Simulation summary

With PBEsol, we obtain for the band of the antisymmetric Mo-O stretch of O bonded to Mo and Rh (one mode per cell) at the reacting site before the step MoO2Cl* → MoO2* + Cl* (earlier: MoO2Cl2 dissociates at its bond to Cl) on bare Rh(111) surface (in-plane cell area of 1.0 nm²) (remark: such values missed their lab check in r2SCAN+rVV10) an ω_harm of 781 cm-1.